formula	case	functional	remark	C_Q(⁷¹Ga) [MHz]
InGaZnO4 in the amorphous phase	Ga atom (bonded to 4 O; 3.42 Å from the defect) at an O vacancy (charge +2; the missing O was bonded to 3 In and 1 Ga; nearest metals In at 2.2 Å, Ga at 2.4 Å, In at 2.4 Å, In at 2.6 Å and Ga at 3.4 Å)	LAK on r2SCAN geometries	such values missed their lab check; a learned potential made the glass	18.9